Computed values

Within DFT (r2SCAN), Si_2O≡Si dangling bond near the Si(001)/HfSiO4 interface (0.6 Å into the Si from interface 2, the lower (001) face of Si against HfSiO4, total charge +1, reaction: Si-H → bare Si + H in a nearby bond) (remark: one path at one site in one model; the same calculation in HSE06 missed its lab check) is found to have an E_TS (ref. neutral passivated site + h⁺ at the Si VBM) of 2.39 eV.